DFT results

orthorhombic FeAlSe3 (Cmc21) by DFT (PBEsol) -> density of states within about 0.2 eV of the Fermi energy 0.393 states/eV per atom, spin polarization near EF -4.14 %, highest spin magnetic moment among all atomic sites 0.679 μ_B
MnCo2Ge (Fm-3m), +3% biaxial strain in the (001) plane, other dimensions held by MS-PBEl -> density of states within about 0.2 eV of the Fermi energy 0.374 states/eV per atom, ⟨vF⟩ 4.535 10⁵ m/s, spin polarization near EF 87.99 %, highest spin magnetic moment among all atomic sites 3.220 μ_B, E_strained − E_unstrained 25.51 meV/atom, mean biaxial stress (tension positive) 11.47 GPa [experiment: unstrained MnCo2Ge (Fm-3m): ordered moment 3.61 μB (for Mn, spin moment, neutron scattering)]